Calculated properties

Ag4CaSb2 (space group R-3m) was studied in PET-OMat-S (machine-learned potential) (remark: without LO-TO splitting), where its top zone-centre optical mode equals 159 1/cm.
Ba<sub>3</sub>SrTaNbO<sub>9</sub> (space group #156) was studied in r2SCAN+D3(BJ), where its mean atomic volume equals 15.4 Å³/atom.
Co<sub>2</sub>CuAl<sub>2</sub> (space group #8) was studied in hybrid DFT (HSE06), where its theoretical E<sub>g</sub> equals 0.00 eV.
Within DFT (r2SCAN), WCoP (space group #189) is found to have a ρ(300 K) of 74.6 μΩ cm.